Computed values

1. NaKSeO$_{4}$ [No. 82]: DFT (PBEsol) (remark: without LO-TO splitting) highest Γ-point phonon frequency 841 cm-1
2. Sr$_{2}$CaSnTe$_{2}$Se$_{2}$ [No. 10]: DFT (r2SCAN) (remark: doubtful) m$_{e}$* 0.31 m0
3. HfSi2O6 [Cm], on the lattice of HfTi2O6: TPSSh theoretical electronic band gap 3.40 eV
4. FeCo$_{2}$Sb [No. 139], -1.5% biaxial strain parallel to (001): DFT (PBEsol) lattice constant a 3.834 angstrom, lattice parameter c 6.808 angstrom, mass density 9.807 g/cm3, average nearest-neighbor distance 2.563 angstrom, shortest Fe nearest-neighbour distance 2.563 angstrom, maximum first-shell bond length around iron 2.711 angstrom
5. CsRbOsO$_{2}$F$_{4}$ [No. 8], -3% biaxial strain parallel to (001): DFT (r2SCAN) theoretical electronic band gap 1.62 eV
6. Ga2PAs [P21/m]: hybrid DFT (HSE06) theoretical electronic band gap 1.11 eV [experiment: GaP0.5As0.5 (alloy, F-43m): band gap 2.05 eV]
7. Mn$_{2}$CoNi$_{9}$ [No. 164]: hybrid DFT (HSE06) net magnetization 1.36 μB/atom
8. SrCaSb4 [P-1]: optB88-vdW V/N 31.3 Å³ per atom
9. Na2LaO6I [R-3], +2% biaxial strain in the (11-20) plane: AM05 theoretical E$_{g}$^dir 2.747 eV
10. Ti$_{4}$NbC$_{4}$ [No. 87]: MACE-MPA-0 (machine-learned potential) C$_{44}$ 135.7 GPa, Hill-averaged Poisson ratio 0.237, longitudinal wave speed c$_{L}$ in a polycrystal 9.082 km/s, polycrystalline transverse sound velocity 5.334 km/s, Debye temperature (elastic) 780.9 K
11. Ge$_{7}$C [No. 8]: DFT (r2SCAN) DOS within ~0.2 eV of E$_{F}$ 0.051 states/eV per atom
12. Pb$_{2}$Fe$_{2}$OS$_{2}$F$_{2}$ [No. 139]: MS0 DOS within ~0.2 eV of E$_{F}$ 0.256 states/eV per atom, spin polarisation near the Fermi level 16.75 %, maximum spin magnetic moment on a single atom 3.490 Bohr magnetons
13. Ga3Al2P2As3 [R3m]: MACE-MPA-0 (machine-learned potential) V/N 22.4 Å³ per atom
14. HfTaNb$_{2}$C$_{2}$ [No. 156]: PET-OMAD-S (machine-learned potential) formation energy from the elements -0.60 eV/atom
15. Zr4RhIn [P4/mmm]: hybrid DFT (HSE06) theoretical electronic band gap 0.00 eV
16. ZnSiN$_{2}$ [No. 156], +1.5% axial strain in the [11$\bar{2}$0] direction: mTASK theoretical E$_{g}$^dir 1.797 eV